Calculated properties

Formula & Symmetry & Case & Functional & Result \\
\hline
Pd-Cu compound Pd5Cu & #65 & - & PBEsol & density of states within about 0.2 eV of the Fermi level 1.366 states/eV per atom \\
Al5SiTe4 & #87 & - & r2SCAN & density of states within about 0.2 eV of the Fermi level 0.264 states/eV per atom \\
Ag-In-Ga compound AgInGa5 & #123 & +2.4% (110) biaxial strain, out-of-plane dimension fixed & r2SCAN & density of states within about 0.2 eV of the Fermi level 0.370 states/eV per atom; mean in-plane stress, positive in tension 1.950 GPa \\
Pt-Pd-Ni compound Pt2PdNi3 & #10 & - & PBEsol & density of states within about 0.2 eV of the Fermi level 1.572 states/eV per atom; spin polarisation near the Fermi level -52.56 %; largest spin moment on one atom 0.717 μB \\